Q: What does r2SCAN+U give for pyrochlore F6Hg2Mn2S?
A: The Curie–Weiss θ is -56 K.